DFT results

Q: What does r2SCAN molecular dynamics give for the recoil ejection of SiH3 from the surface of Si(111), with one H on each top Si atom, then modified (added H: 6.9 per nm²) (entire SiH3 fragment knocked perpendicularly away from the surface, initially held by 1 Si–Si bond with its Si atom 0.68 Å lower than the highest atom, lateral cell area 1.15 nm², 0 K) (remark: not checked against measurements)?
A: The estimated outward kinetic energy of the ejected SiH3 after a recoil of 3.853 eV is 0.15 eV and the estimated outward kinetic energy of the ejected SiH3 after a recoil of 4.315 eV is 0.74 eV.